Computed values

## Pd2SiGe (space group Pmc21), (010) surface, 6.2 Å film
GGA-PBEsol results
electronic density of states near the Fermi level (within about 0.2 eV): 0.463 states/eV per atom

## CsCl-type YCu, (110) face, 12.3 Å thick film
GGA-PBE results
electronic density of states near the Fermi level (within about 0.2 eV): 0.794 states/eV per atom

## AuAg3 (space group P63/mmc)
DFT-LDA results
electronic density of states near the Fermi level (within about 0.2 eV): 0.308 states/eV per atom

## IrSi2, (111) film, about 10 Å thick, with Ge for the outermost Si
WC+SOC results
electronic density of states near the Fermi level (within about 0.2 eV): 0.542 states/eV per atom